Computed values

Crystal, Symmetry, System, Functional, Remark, Result
MgV2O6, C2/m, "point defect Ti_V, 1 of 12 replaced", GGA-PBEsol, doubtful: a label or description may not fit the structure that was computed, unit-cell parameter a 10.01 angstrom; b-axis lattice constant 3.424 angstrom; c lattice constant 7.047 angstrom; ⟨d⟩ from the doped site to its 5 NNs 1.887 angstrom; per-atom volume change ΔV/V_0 1.301 %
RuPdO4, Cmmm, "(100) surface, 9.5 Å film", GGA-PBEsol, -, work function Φ 6.4 eV
Pd3TlH, Pm-3m, -, HSE06, -, electronic density of states near the Fermi level (within about 0.4 eV) 0.066 states/eV per atom
NbIr, Pmma, "point defect Fe_Nb (site 2 of 2), 1 of 12 replaced", GGA-PBEsol, -, electronic density of states near the Fermi level (within about 0.4 eV) 0.816 states/eV per atom; spin polarization P close to the Fermi level -3.33 %; largest on-site spin moment 1.531 μB